formula, symmetry, case, functional, remark, change in unrelaxed cleavage energy per Ge atom with respect to the pristine crystal [eV], maximum traction under rigid separation (estimated at the r2SCAN peak-traction opening) [GPa], "estimated change in peak cohesive stress (σ_max − σ_max,pure)/σ_max,pure at the r2SCAN peak-traction opening [%]"
Si (silicon), Fd-3m, "(110) cleavage through a layer of substitutional Ge on Si sites, 1 Ge per 4 primitive in-plane unit cells (planar density 1.19 × 10¹⁴ cm⁻²), electrically neutral cell, fracture plane between layers initially 1.92 Å apart", PBEsol on rescaled r²SCAN geometries, not checked against measurements, -0.20, 24.3, -0.7